Compound; Symmetry; Theory; Result
MgAu2Zn2; I4/mmm; r²SCAN; "mean Bader charge (Mg) 1.62 e; mean Bader charge (Au) -1.17 e; mean Bader charge (Zn) 0.36 e"
Na2SbB3O8; P2_1/c; r²SCAN; "mean Bader charge (Na) 0.90 e; mean Bader charge (Sb) 3.14 e; mean Bader charge (B) 2.43 e; mean Bader charge (O) -1.53 e"
TiFeIr4Zn2; P4/mmm; r²SCAN; "mean Bader charge (Ti) 1.63 e; mean Bader charge (Fe) 0.87 e; mean Bader charge (Ir) -0.90 e; mean Bader charge (Zn) 0.55 e"
BaLaMgNbO6; F-43m; r²SCAN; "mean Bader charge (Ba) 1.57 e; mean Bader charge (La) 2.19 e; mean Bader charge (Mg) 1.76 e; mean Bader charge (Nb) 2.83 e; mean Bader charge (O) -1.39 e"
Mg2FeRuP2; Ibam; r²SCAN; "mean Bader charge (Mg) 1.62 e; mean Bader charge (Fe) 0.09 e; mean Bader charge (Ru) -0.57 e; mean Bader charge (P) -1.37 e"
Rb3CmV2O8; P-3m1; r²SCAN; "mean Bader charge (Rb) 0.87 e; mean Bader charge (Cm) 2.19 e; mean Bader charge (V) 2.23 e; mean Bader charge (O) -1.16 e"
Th6Cd23; Fm-3m; r²SCAN; "mean Bader charge (Th) 1.15 e; mean Bader charge (Cd) -0.30 e"
PbSiSe3; C2/m; r²SCAN+rVV10; "mean Bader charge (Pb) 0.97 e; mean Bader charge (Si) 2.22 e; mean Bader charge (Se) -1.07 e"
C8H8AgN3O3; P-1; r²SCAN+rVV10; "mean Bader charge (Ag) 0.66 e; mean Bader charge (C) 0.36 e; mean Bader charge (O) -1.27 e; mean Bader charge (N) -0.54 e; mean Bader charge (H) 0.23 e"
Na3B5O8S; P2_1/c; r²SCAN; "mean Bader charge (Na) 0.89 e; mean Bader charge (B) 2.39 e; mean Bader charge (O) -1.65 e; mean Bader charge (S) -1.45 e"
RhPoCl; C2/m; r²SCAN+rVV10; "mean Bader charge (Rh) 0.12 e; mean Bader charge (Po) 0.44 e; mean Bader charge (Cl) -0.56 e"
C12H17N4O6P; Pmn21; r²SCAN+rVV10; "mean Bader charge (C) 0.44 e; mean Bader charge (H) 0.29 e; mean Bader charge (P) 3.66 e; mean Bader charge (O) -1.40 e; mean Bader charge (N) -1.37 e"
Nb3AlB8; P6/mmm; r²SCAN; "mean Bader charge (Nb) 1.38 e; mean Bader charge (Al) 2.34 e; mean Bader charge (B) -0.81 e"
ordered NiTe0.5Se0.5; Cm; r²SCAN; "mean Bader charge (Ni) 0.20 e; mean Bader charge (Te) 0.05 e; mean Bader charge (Se) -0.45 e"
IrSbSe4; C2/m; r²SCAN+rVV10; "mean Bader charge (Ir) 0.30 e; mean Bader charge (Sb) 1.18 e; mean Bader charge (Se) -0.37 e"
SrAl2Se2S2; Cccm; r²SCAN+rVV10; "mean Bader charge (Sr) 1.58 e; mean Bader charge (Al) 2.29 e; mean Bader charge (Se) -1.51 e; mean Bader charge (S) -1.58 e"
Ca2Co2RhIr2B4; Fmmm; r²SCAN; "mean Bader charge (Ca) 1.40 e; mean Bader charge (Co) 0.01 e; mean Bader charge (Rh) -0.75 e; mean Bader charge (Ir) -0.86 e; mean Bader charge (B) -0.09 e"
NaAlSi3O8; Pc; r²SCAN; "mean Bader charge (Na) 0.91 e; mean Bader charge (Al) 2.58 e; mean Bader charge (Si) 3.35 e; mean Bader charge (O) -1.69 e"
Co2ZnC; R3m; r²SCAN; "mean Bader charge (Co) 0.38 e; mean Bader charge (Zn) 0.15 e; mean Bader charge (C) -0.92 e"
C13H15NO5S; P-1; r²SCAN+rVV10; "mean Bader charge (C) 0.28 e; mean Bader charge (H) 0.06 e; mean Bader charge (O) -1.25 e; mean Bader charge (N) -1.40 e; mean Bader charge (S) 3.19 e"
C12H16CaCl2N4O4; C2/c; r²SCAN+rVV10; "mean Bader charge (Ca) 1.67 e; mean Bader charge (C) 0.43 e; mean Bader charge (O) -1.28 e; mean Bader charge (N) -1.33 e; mean Bader charge (H) 0.32 e; mean Bader charge (Cl) -0.78 e"
MgTi2Mo; P4/mmm; r²SCAN; "mean Bader charge (Ti) 0.56 e; mean Bader charge (Mo) -2.16 e"
Ba2Pt4CuGa3; P-4m2; r²SCAN; "mean Bader charge (Ba) 1.31 e; mean Bader charge (Pt) -1.06 e; mean Bader charge (Cu) 0.13 e; mean Bader charge (Ga) 0.51 e"
Rb3SrCe2O6; C2/m; r²SCAN+U; "mean Bader charge (Rb) 0.81 e; mean Bader charge (Sr) 1.56 e; mean Bader charge (Ce) 2.19 e; mean Bader charge (O) -1.39 e"